Formula  Symmetry  Theory  Calculated band gap [eV]
CsHgBi  P63/mmc  HSE06  0.00